{"compound": "In4AsSb3", "space_group": "P-1", "system": "neutral In-on-Sb antisite (site 1 of 2), 32-atom cell", "method": "DFT (LDA)", "density of states within about 0.4 eV of the Fermi level [states/eV per atom]": 0.503}
{"compound": "Ag5Au3PdSn3", "space_group": "P3m1", "method": "DFT (r2SCAN)", "density of states within about 0.4 eV of the Fermi level [states/eV per atom]": 0.327}
{"compound": "Ca3Sc3ZnS8", "space_group": "R-3m", "system": "Te substituting for S (6-fold site), 1 in 16", "method": "DFT (r2SCAN)", "density of states within about 0.4 eV of the Fermi level [states/eV per atom]": 0.230}
{"compound": "CoSn2", "space_group": "I4/mcm", "method": "DFT (LDA)", "density of states within about 0.4 eV of the Fermi level [states/eV per atom]": 0.556}
{"compound": "Ge3SiSn3", "space_group": "Imm2", "system": "neutral silicon interstitial, 28-atom cell", "method": "N12", "density of states within about 0.4 eV of the Fermi level [states/eV per atom]": 0.197}
{"compound": "Mg2Si", "space_group": "P-62m", "system": "neutral silicon monovacancy (site 1 of 2), 54-atom cell", "method": "hybrid DFT (HSE06)", "density of states within about 0.4 eV of the Fermi level [states/eV per atom]": 0.169}
{"compound": "CuHfZn", "space_group": "P31m", "method": "r2SCAN+D3(BJ)-ATM", "density of states within about 0.4 eV of the Fermi level [states/eV per atom]": 0.555}
{"compound": "CoSn2Y6", "space_group": "P31m", "system": "aluminum substitutional on tin, 1 in 6", "method": "DFT (r2SCAN)", "density of states within about 0.4 eV of the Fermi level [states/eV per atom]": 1.057}
{"compound": "Y4CS3", "space_group": "I4/mmm", "system": "Cl substituting for S (site 1 of 2), 1 in 12", "method": "DFT (LDA)", "density of states within about 0.4 eV of the Fermi level [states/eV per atom]": 0.324}
{"compound": "Hf2Pd9Zr", "space_group": "P4/mmm", "system": "neutral hydrogen at an interstitial site, 24-atom cell", "method": "optB88-vdW", "remark": "doubtful: the average over energy may be far from the value at the Fermi level itself, and can even change the other way", "density of states within about 0.4 eV of the Fermi level [states/eV per atom]": 0.329}
{"compound": "GaIr7", "space_group": "Fm-3m", "system": "mercury substitutional on gallium, 1 in 4", "method": "DFT (r2SCAN)", "remark": "doubtful", "density of states within about 0.4 eV of the Fermi level [states/eV per atom]": 0.764}
{"compound": "Hf5In3", "space_group": "P63/mcm", "system": "neutral indium monovacancy, 32-atom cell", "method": "DFT (r2SCAN)", "density of states within about 0.4 eV of the Fermi level [states/eV per atom]": 0.852}
{"compound": "AgIn3S8Sn2", "space_group": "R3m", "method": "HISS", "density of states within about 0.4 eV of the Fermi level [states/eV per atom]": 0.036}
{"compound": "Pd2Pt5Zn", "space_group": "Pbam", "system": "iron substitutional on palladium, 1 in 8", "method": "DFT (r2SCAN)", "density of states within about 0.4 eV of the Fermi level [states/eV per atom]": 0.933, "spin polarisation near the Fermi level [%]": -3.69, "net spin moment of the cell [μB]": 6.215, "largest spin moment on one atom [μB]": 3.557}
{"compound": "GaNi3Te2", "system": "tin substitutional on gallium in a sheet, 11.1% Sn", "method": "DFT-PBEsol", "density of states within about 0.4 eV of the Fermi level [states/eV per atom]": 0.612}
{"compound": "O4WY", "space_group": "C2/c", "system": "barium substitutional on yttrium, 1 in 4", "method": "hybrid DFT (HSE06)", "density of states within about 0.4 eV of the Fermi level [states/eV per atom]": 0.137}